Computed values

According to DFT-r2SCAN, ScPtSi in P6̄m2 has a states at the Fermi level of 0.34 per eV per atom.